First-principles data

| Formula | Case | Method | Remark | Reaction enthalpy ΔH at T = 298 K [eV] |
|---|---|---|---|---|
| W(CO)6/CH3CH2OH process for W, W(CO)6(g) + 4 CH3CH2OH(g) → W(s) + 6 CH3CHO(g) + 2 CO2(g) | - | CCSD(T) with measured sublimation enthalpies | - | 1.14 |
| the reaction Ti(CH3)Cl3(g) + 2 SiHCl3(g) + 4 H2(g) → TiSi2(s) + CH4(g) + 9 HCl(g) | - | CCSD(T) with measured sublimation enthalpies and rev-vdW-DF2's formation energy of the solid | - | 5.11 |
| the reaction Ru(Me-amd)2(CO)2(g) + AlH(CH3)2(g) → RuAl(s) + 3 C2H4(g) + 4 HCN(g) + 2 CO(g) + 9/2 H2(g) | Me-amd: N,N'-dimethylacetamidinate | CCSD(T) with measured sublimation enthalpies and rev-vdW-DF2's formation energy of the solid | - | 6.16 |
| reaction Rh(C2H4)2Cp(g) + 5 HCOOH(g) → Rh(s) + 2 C2H4(g) + 10 CO(g) + 15/2 H2(g) | - | ωB97M-V with measured sublimation enthalpies | this method missed its lab check | 7.01 |
| reaction 1/2 [Cu(Me-amd)]2(g) + 1/4 O3(g) → Cu(s) + 3/4 HMe-amd(g) + 1/4 CH3NC(CH3)NCO(g) + 1/4 O2(g) | HMe-amd: N,N'-dimethylacetamidine, Me-amd: N,N'-dimethylacetamidinate | ωB97M(2) with measured sublimation enthalpies | the same calculation in ωB97M-V missed its lab check | -0.90 |
| reaction MoF6(g) + 4 SiH3N(CH3)2(g) → MoSi2(s) + 2 SiHF3(g) + 4 HN(CH3)2(g) + 3 H2(g), per MoF6 consumed | - | ωB97M(2) with measured sublimation enthalpies and rev-vdW-DF2's formation energy of the solid | the same calculation in ωB97M-V missed its lab check | -8.69 |